Simulation summary

formula  symmetry  case  theory  remark  result
α-quartz silica  P3221, no. 154  defect pair of C replacing O and F in an interstitial position (C_O–F_i), q = -1  r2SCAN  such values missed their lab check  initial-state O 1s binding-energy shift from the perfect crystal (one atom 2.7 Å from the defect's centre) -1.18 eV; initial-state O 1s binding-energy shift from the perfect crystal (one atom 2.9 Å from the defect's centre, the 3rd highest in value of 3 sorts there) -1.28 eV; initial-state O 1s binding-energy shift from the perfect crystal (one atom 2.9 Å from the defect's centre, the 2nd highest in value of 3 sorts there) -1.22 eV; initial-state O 1s binding-energy shift from the perfect crystal (mean over 2 atoms 2.9 Å from the defect's centre, the highest in value of 3 sorts there) -0.90 eV; initial-state O 1s binding-energy shift from the perfect crystal (one atom 3.1 Å from the defect's centre) -0.88 eV; initial-state O 1s binding-energy shift from the perfect crystal (one atom 3.2 Å from the defect's centre) -0.79 eV
ordered Hf0.5Zr0.5O2  Pc, no. 7  Sb replacing Hf (Sb_Hf), defect with net charge +1 in the polar orthorhombic polymorph, (001) planes occupied alternately by hafnium and zirconium  r2SCAN  such values missed their lab check  initial-state O 1s binding-energy shift from the perfect crystal (one atom 3.5 Å from the defect's centre) 0.14 eV; initial-state O 1s binding-energy shift from the perfect crystal (one atom 4.5 Å from the defect's centre) 0.22 eV
alpha-alumina  R-3c, no. 167  defect pair of C replacing Al and Zn replacing Al (C_Al–Zn_Al), q = 0  r2SCAN  such values missed their lab check  initial-state O 1s binding-energy shift from the perfect crystal (one atom 2.8 Å from the defect's centre) -1.18 eV; initial-state O 1s binding-energy shift from the perfect crystal (one atom 2.9 Å from the defect's centre) 0.29 eV; initial-state O 1s binding-energy shift from the perfect crystal (one atom 3.1 Å from the defect's centre) -0.25 eV; initial-state O 1s binding-energy shift from the perfect crystal (one atom 3.4 Å from the defect's centre, the 3rd highest in value of 3 sorts there) -1.18 eV; initial-state O 1s binding-energy shift from the perfect crystal (one atom 3.4 Å from the defect's centre, the 2nd highest in value of 3 sorts there) -0.46 eV; initial-state O 1s binding-energy shift from the perfect crystal (one atom 3.4 Å from the defect's centre, the highest in value of 3 sorts there) 0.22 eV
rutile germanium dioxide  P42/mnm, no. 136  defect pair of As replacing Ge and an O monovacancy (As_Ge–V_O), q = +1  r2SCAN  such values missed their lab check  initial-state O 1s binding-energy shift from the perfect crystal (one atom 2.1 Å from the defect's centre) 0.30 eV; initial-state O 1s binding-energy shift from the perfect crystal (mean over 2 atoms 2.2 Å from the defect's centre) 0.21 eV; initial-state O 1s binding-energy shift from the perfect crystal (one atom 2.3 Å from the defect's centre) 0.36 eV; initial-state Ge 2p binding-energy shift from the perfect crystal (one atom 2.4 Å from the defect's centre) 0.71 eV; initial-state Ge 2p binding-energy shift from the perfect crystal (one atom 2.7 Å from the defect's centre) 0.67 eV; initial-state O 1s binding-energy shift from the perfect crystal (mean over 3 atoms 2.8 Å from the defect's centre) 0.60 eV
InGaZnO4  P2/m  interstitial F next to interstitial F, Ga and Zn ordered in rows, charge -2, on the O site with 2 Ga at 1.90 Å and 2 Zn at 1.99 to 2.34 Å  r2SCAN  such values missed their lab check  initial-state O 1s binding-energy shift from the perfect crystal (one atom 3.5 Å from the defect's centre, the lower in value of 2 sorts there) -1.01 eV; initial-state O 1s binding-energy shift from the perfect crystal (one atom 3.5 Å from the defect's centre, the higher in value of 2 sorts there) -0.90 eV; initial-state O 1s binding-energy shift from the perfect crystal (one atom 3.6 Å from the defect's centre) -0.84 eV
monoclinic zirconia  -  defect pair of a native O interstitial and a native O interstitial (O_i–O_i), q = +2  r2SCAN  such values missed their lab check  initial-state O 1s binding-energy shift from the perfect crystal (one atom 2.9 Å from the defect's centre, the higher in value of 2 sorts there) 2.90 eV; initial-state O 1s binding-energy shift from the perfect crystal (one atom 3.0 Å from the defect's centre, the lower in value of 2 sorts there) 0.28 eV; initial-state O 1s binding-energy shift from the perfect crystal (one atom 3.0 Å from the defect's centre, the higher in value of 2 sorts there) 0.40 eV; initial-state O 1s binding-energy shift from the perfect crystal (one atom 3.9 Å from the defect's centre) 0.25 eV; initial-state O 1s binding-energy shift from the perfect crystal (one atom 4.0 Å from the defect's centre, the lower in value of 2 sorts there) 0.20 eV; initial-state O 1s binding-energy shift from the perfect crystal (one atom 4.0 Å from the defect's centre, the higher in value of 2 sorts there) 0.39 eV
hexagonal lanthanum oxide  -  native O interstitial (O_i), 0 charge state, on the 6-fold coordinated O site (O–La = 2.73 Å)  r2SCAN  such values missed their lab check  initial-state O 1s binding-energy shift from the perfect crystal (one atom 4.0 Å from the defect's centre) -0.06 eV; initial-state O 1s binding-energy shift from the perfect crystal (one atom 4.7 Å from the defect's centre) 0.08 eV; initial-state O 1s binding-energy shift from the perfect crystal (one atom 5.5 Å from the defect's centre) 0.08 eV
monoclinic HfO2  P21/c  Ir on Hf's site, charge -1  r2SCAN  such values missed their lab check  initial-state O 1s binding-energy shift from the perfect crystal (one atom 2.9 Å from the defect's centre) -0.93 eV; initial-state O 1s binding-energy shift from the perfect crystal (one atom 3.4 Å from the defect's centre) -0.15 eV; initial-state O 1s binding-energy shift from the perfect crystal (one atom 3.6 Å from the defect's centre) -0.17 eV; initial-state O 1s binding-energy shift from the perfect crystal (one atom 5.3 Å from the defect's centre) -0.30 eV; initial-state O 1s binding-energy shift from the perfect crystal (one atom 5.5 Å from the defect's centre) -0.27 eV
bixbyite indium oxide  -  defect pair of C replacing O and an O monovacancy (C_O–V_O), q = 0  r2SCAN  such values missed their lab check  initial-state O 1s binding-energy shift from the perfect crystal (one atom 2.8 Å from the defect's centre) 0.28 eV; initial-state O 1s binding-energy shift from the perfect crystal (one atom 2.9 Å from the defect's centre) -0.47 eV; initial-state O 1s binding-energy shift from the perfect crystal (one atom 3.1 Å from the defect's centre, the lower in value of 2 sorts there) -0.58 eV; initial-state O 1s binding-energy shift from the perfect crystal (one atom 3.1 Å from the defect's centre, the higher in value of 2 sorts there) 0.39 eV; initial-state O 1s binding-energy shift from the perfect crystal (one atom 3.2 Å from the defect's centre) -0.45 eV; initial-state O 1s binding-energy shift from the perfect crystal (one atom 3.3 Å from the defect's centre) 0.28 eV
tetragonal rutile tin dioxide  -  C replacing O (C_O), q = +2  r2SCAN  such values missed their lab check  initial-state O 1s binding-energy shift from the perfect crystal (one atom 2.1 Å from the defect's centre, the lower in value of 2 sorts there) 0.52 eV; initial-state O 1s binding-energy shift from the perfect crystal (one atom 2.1 Å from the defect's centre, the higher in value of 2 sorts there) 2.14 eV; initial-state O 1s binding-energy shift from the perfect crystal (one atom 2.3 Å from the defect's centre) 0.10 eV; initial-state O 1s binding-energy shift from the perfect crystal (one atom 2.6 Å from the defect's centre, the lower in value of 2 sorts there) 0.70 eV; initial-state O 1s binding-energy shift from the perfect crystal (one atom 2.6 Å from the defect's centre, the higher in value of 2 sorts there) 2.58 eV; initial-state O 1s binding-energy shift from the perfect crystal (one atom 3.4 Å from the defect's centre) 0.79 eV
wurtzite zinc oxide  P63mc, no. 186  defect pair of In replacing Zn and N replacing O (In_Zn–N_O), q = 0  r2SCAN  such values missed their lab check  initial-state O 1s binding-energy shift from the perfect crystal (mean over 3 atoms 2.6 Å from the defect's centre) 0.31 eV; initial-state O 1s binding-energy shift from the perfect crystal (mean over 4 atoms 3.4 Å from the defect's centre) -0.07 eV; initial-state O 1s binding-energy shift from the perfect crystal (mean over 3 atoms 4.0 Å from the defect's centre) -0.14 eV; initial-state O 1s binding-energy shift from the perfect crystal (one atom 4.3 Å from the defect's centre) 0.16 eV
monoclinic gallium oxide  -  Cd replacing Ga (Cd_Ga), charge state -1, at the Ga site coordinated by 6 O at 1.94–2.07 Å  r2SCAN  such values missed their lab check  initial-state O 1s binding-energy shift from the perfect crystal (one atom 2.1 Å from the defect's centre) -0.94 eV; initial-state O 1s binding-energy shift from the perfect crystal (mean over 2 atoms 2.2 Å from the defect's centre) -0.86 eV; initial-state O 1s binding-energy shift from the perfect crystal (mean over 3 atoms 2.3 Å from the defect's centre) -0.71 eV; initial-state O 1s binding-energy shift from the perfect crystal (one atom 3.2 Å from the defect's centre) -0.10 eV